DFT (r2SCAN) predicts that ZnHfO$_3$ in R-3c, rhombohedral has a D$_{calc}$ of 8.22 g/cm^3, an E$_{hull}$ (compound itself excluded from the hull) of 81 meV per atom and a cohesive energy of the solid of 6.14 eV/atom. DFT (r2SCAN) gives Li$_4$TeO$_5$ in P-1, triclinic a D$_{calc}$ of 4.29 g/cm^3, an E$_{hull}$ (compound itself excluded from the hull) of -45 meV per atom and a cohesive energy of the solid of 4.19 eV/atom.